Task: estimate the HSE06 on r2SCAN geometries result for an O atom (bonded to 1 In and 2 Ga; to 1 In and 3 Ga without the defect; 2.16 Å from the defect) at an O vacancy holding two H (charge +2; as one H on metal and a hydroxyl; the missing O was bonded to 2 Ga and 1 Zn; nearest metals Ga at 2.0 Å, Zn at 2.1 Å, Ga at 2.5 Å, Ga at 3.1 Å and In at 3.4 Å) in non-crystalline InGaZnO₄ (remark: such values missed their lab check; a learned potential made the glass).
Answer: ¹⁷O C_Q -3.38 MHz